Within PBE, Te-site Sb in cubic TiRuTe (F-43m) (1/8 substitution) (remark: doubtful: the moment doesn't fit the electron count, so bands are partly filled on this k-mesh) is found to have a total spin moment ms of the cell of 0.514 μ_B and a maximum local spin moment of 0.085 μ_B.

the orthorhombic HfSiO₄ (010) surface (Cmmm) (13.1 Å thick film) was studied in HSE06@PBE, where its ionization energy equals 8.50 eV.